Computed values

GFN1-xTB (tight binding) predicts that Ge2Si (No. 141) (+2% (110) biaxial strain) has a volume of 24 Å^3/atom.
r2SCAN predicts that diindium pentatelluride (No. 87) (-1.5% (001) biaxial strain) has a static dielectric constant of 21.
HISS predicts that Ti3MoAl2 (No. 123) (with the lattice vectors of Ti3MoGa2) has a calculated band-gap energy of 0.0 eV.
r2SCAN predicts that HgHfBr6 (No. 148) (remark: without LO-TO splitting) has a maximum zone-center phonon frequency (no LO-TO splitting) of 206 1/cm.
LDA gives CaMnAs (P4/nmm) a magnetization M of 0.7 μB per atom.
optB86b-vdW predicts that zinc metatitanate (No. 36) (+3% uniaxial deformation along [010]) has a volume of 11 Å^3/atom.
PBEsol gives NaCaLaBr6 (No. 143) a lowest Γ-point phonon frequency excluding acoustic modes (imaginary reported as negative) of 46.74 1/cm, a relative permittivity ε_r (electronic contribution, averaged over directions) of 4.283, a long-wavelength refractive index n_∞ averaged over polarisation directions of 2.070 and a birefringence (n_e − n_o) of 0.046.
r2SCAN gives ScAl2N3 (No. 156) (at a pressure of 16 GPa) an a of 3.110 Å, a lattice constant c of 7.793 Å, a ρ_calc of 3.586 g/cm3, an average nearest-neighbour interatomic distance of 1.877 Å, a minimum distance from N to its nearest neighbors of 1.841 Å and a maximum first-shell bond length around nitrogen of 2.089 Å.
sX-LDA predicts that SrCaMgPSb (No. 36) (with the lattice vectors of SrCaMgAsSb) has a calculated lowest direct band-gap energy E_dir of 1.364 eV.
r2SCAN predicts that LaPt2Al (No. 166) has a ρ_calc of 11.04 g/cm3, an average nearest-neighbour interatomic distance of 2.723 Å, an a of 4.319 Å, a lattice constant c of 15.54 Å and an average of the 6 shortest interatomic distances from the Al site of 2.580 Å.
N12 predicts that RhNiAg4 (No. 47) (with the lattice vectors of RhPdAg4) has a magnetization M of 0.1 μB per atom.
PET-OMat-S (machine-learned potential) predicts that ScCoZn (No. 74) has a bulk modulus B_0 of 113 GPa.
r2SCAN gives LuScAu2O6 (No. 10) (+4.5% (100) biaxial strain) a volume of 14 Å^3/atom.
r2SCAN+rVV10 gives V (Im-3m) (+1.5% uniaxial strain along [111], other dimensions held) an in-plane ρ_0 × λ (⊥ c) of 3.586 10⁻¹⁶ Ω m², a (ρλ)_c of 3.489 10⁻¹⁶ Ω m², a strain-induced change in total energy of 1.995 meV/atom and a uniaxial stress σ (positive in tension) of 3.286 GPa.
PBEsol predicts that ordered Ga0.5Al0.5N (No. 10) has an E_f of -0.7 eV/atom.
SevenNet-l3i5 (machine-learned potential) predicts that SrMgAsO4F (C2/c) (remark: without LO-TO splitting) has a maximum zone-center phonon frequency (no LO-TO splitting) of 794 1/cm.
HSE06 gives ScRhTe (F-43m) (+2.25% biaxial strain in the (001) plane, other dimensions held) a calculated lowest direct band-gap energy E_dir of 0.716 eV, a strain-induced change in total energy of 17.05 meV/atom and an avg. in-plane stress (+ = tension) of 5.644 GPa.
r2SCAN gives Au3In (No. 123) an in-plane ρ_0 × λ (⊥ c) of 8.726 10⁻¹⁶ Ω m² and a (ρλ)_c of 9.470 10⁻¹⁶ Ω m².
r2SCAN predicts that Hf3Rh3Ni2B (P-62m) has an E_f of -0.8 eV/atom.
HSE06 predicts that Cu2Ge (No. 189) has a calculated band-gap energy of 0.0 eV.
optB86b-vdW gives BiSbSTe2 (Cm) (remark: doubtful: it includes the strain energy of another functional's geometry) an E_f of -0.2 eV/atom.
PET-OMat-S (machine-learned potential) predicts that LiSbTe2 (R-3m) (remark: without LO-TO splitting) has a maximum zone-center phonon frequency (no LO-TO splitting) of 211 1/cm.
PET-OMat-S (machine-learned potential) predicts that Ru3Rh (No. 194) has a volume of 14 Å^3/atom.
HSEsol gives Y2ScZn (No. 99) a DOS within ~0.2 eV of E_F of 0.760 states/eV per atom and a Fermi velocity averaged over the Fermi surface of 2.531 10⁵ m/s.